Simulation summary

* Si₃Ge:As (P-4m2, [As] = 7.5×10²⁰ cm⁻³, 2.08% of Si sites), ordered alloy, periodic array of neutral dopants, site beside 2 Si and 2 Ge, at the undoped r2SCAN lattice, site symmetry mm2, no spin-orbit coupling: LAK on r2SCAN geometries (remark: not checked against measurements; another form is close in energy, and other methods may prefer it) number of free electrons donated by each dopant atom 1
* ZnO:Ti (P6_3mc, N_Ti = 8.8×10²⁰ cm⁻³, substitutional on 2.08% of the Zn sublattice), periodically doped with neutral impurities, r2SCAN cell parameters from before doping, excluding SOC: TASK on r2SCAN geometries (remark: not checked against measurements) number of free electrons donated by each dopant atom 2
* heavily antimony-doped 3C-SiC (F-43m, doping concentration 3.0×10²¹ cm⁻³, 6.25% C-site substitution), periodically doped with neutral impurities, r2SCAN cell parameters from before doping, excluding SOC: HSE06 on r2SCAN geometries (remark: not checked against measurements) number of free electrons donated by each dopant atom 1, calculated EC − EV of the undoped host 2.223 eV
* 3C-SiC (space group F-43m) with 1.56% of the C atoms replaced by As (7.6×10²⁰ cm⁻³), periodically doped with neutral impurities, r2SCAN cell parameters from before doping, excluding SOC: LAK on r2SCAN geometries (remark: not checked against measurements) number of free electrons donated by each dopant atom 1
* β-Ga2O3 (C2/m) with Si on 8.33% of the Ga sites (3.2×10²¹ cm⁻³), periodic array of neutral dopants, site beside 4 O, at the undoped r2SCAN lattice, no spin-orbit coupling: DFT-r2SCAN (remark: not checked against measurements) number of free electrons donated by each dopant atom 1
* In₂O₃ (cubic, Ia-3) with a substitutional H content of 9.5×10²⁰/cm³ (2.08% of O lattice sites), periodically doped with neutral impurities, r2SCAN cell parameters from before doping, excluding SOC: HSE06 on r2SCAN geometries (remark: not checked against measurements) number of free electrons donated by each dopant atom 1, calculated EC − EV of the undoped host 2.587 eV
* 3C-SiC (space group F-43m) with 0.926% of the C atoms replaced by Te (4.5×10²⁰ cm⁻³), periodically doped with neutral impurities, r2SCAN cell parameters from before doping, excluding SOC: TASK on r2SCAN geometries (remark: not checked against measurements) number of free electrons donated by each dopant atom 2
* diamond-cubic Ge (Fd-3m) with 3.12% of its atoms replaced by P (1.4×10²¹ cm⁻³), periodic charge-neutral doping, pristine r2SCAN lattice constants, SOC not included, using the L-valley conduction band edge: LAK on r2SCAN geometries (remark: not checked against measurements) number of free electrons donated by each dopant atom 1
* 2H-MoSe₂ (P63/mmc) substitutionally doped with rhenium to 3.2×10²⁰ cm⁻³ (2% of the molybdenum sites), layered crystal in bulk form, neutral dopant superlattice, r2SCAN+rVV10 cell parameters of the undoped host, SOC excluded: r2SCAN on r2SCAN+rVV10 geometries (remark: not checked against measurements; one dopant per cell can't show mixed charge states) number of free electrons donated by each dopant atom 1
* InGaZnO₄ (space group R3m) doped with 1.4×10²¹ cm⁻³ Hf on 11.1% of the Ga sites, crystalline, Ga and Zn in distinct layers, ordered neutral dopants, lattice constants fixed at pristine r2SCAN values, SOC neglected: TASK on r2SCAN geometries (remark: not checked against measurements) number of free electrons donated by each dopant atom 1
* Si₃Ge (P-4m2) doped with 1.9×10²⁰ cm⁻³ phosphorus (1.56% of the Ge sites), ordered alloy, neutral dopants in a periodic supercell, undoped r2SCAN lattice parameters, without SOC: LAK on r2SCAN geometries (remark: not checked against measurements) number of free electrons donated by each dopant atom 1
* InGaZnO₄ (space group R3m) doped with 3.1×10²¹ cm⁻³ Zr on 25% of the Zn sites, crystalline, Ga and Zn in distinct layers, ordered neutral dopants, lattice constants fixed at pristine r2SCAN values, SOC neglected: TASK on r2SCAN geometries (remark: not checked against measurements) number of free electrons donated by each dopant atom 2
* 4H-SiC (P63mc) with P on 1.56% of the Si sites (7.6×10²⁰ cm⁻³), periodic array of neutral dopants, site beside 4 C (quasi-cubic), at the undoped r2SCAN lattice, site symmetry 3m, no spin-orbit coupling: LAK on r2SCAN geometries (remark: not checked against measurements; another form is close in energy, and other methods may prefer it) number of free electrons donated by each dopant atom 1
* Si (Fd-3m) doped with 0.781 at.% substitutional Sb (3.9×10²⁰ cm⁻³), periodically doped with neutral impurities, r2SCAN cell parameters from before doping, excluding SOC: DFT-r2SCAN (remark: not checked against measurements) number of free electrons donated by each dopant atom 1
* β-Ga2O3 (C2/m) with Hf on 2.5% of the Ga sites (9.5×10²⁰ cm⁻³), periodic array of neutral dopants, site beside 6 O, at the undoped r2SCAN lattice, no spin-orbit coupling: HSE06 on r2SCAN geometries (remark: not checked against measurements) number of free electrons donated by each dopant atom 1, calculated EC − EV of the undoped host 4.151 eV
* 4H-SiC (P63mc) doped with 7.6×10²⁰ cm⁻³ P (1.56% of the C sublattice), neutral dopant in a periodic supercell, hexagonal site with 4 Si neighbors, undoped r2SCAN lattice parameters, 3m site symmetry, without SOC: HSE06 on r2SCAN geometries (remark: not checked against measurements; another form is close in energy, and other methods may prefer it) number of free electrons donated by each dopant atom 1
* GaN:Sn (P6_3mc, N_Sn = 9.2×10²⁰ cm⁻³, substitutional on 2.08% of the Ga sublattice), periodically doped with neutral impurities, r2SCAN cell parameters from before doping, excluding SOC: LAK on r2SCAN geometries (remark: not checked against measurements) number of free electrons donated by each dopant atom 1
* 4H-SiC (P63mc) doped with phosphorus to 1.3×10²¹ cm⁻³ (2.78% of the silicon sites), neutral dopants periodically arranged on quasi-cubic sites (4 C neighbors, symmetry 3m), undoped lattice constants from r2SCAN, SOC omitted: DFT-r2SCAN (remark: not checked against measurements; another form is close in energy, and other methods may prefer it) number of free electrons donated by each dopant atom 1
* InGaZnO₄ (space group R3m) doped with 1.4×10²¹ cm⁻³ Al on 11.1% of the Zn sites, crystalline, Ga and Zn in distinct layers, ordered neutral dopants, lattice constants fixed at pristine r2SCAN values, SOC neglected: TASK on r2SCAN geometries (remark: not checked against measurements) number of free electrons donated by each dopant atom 1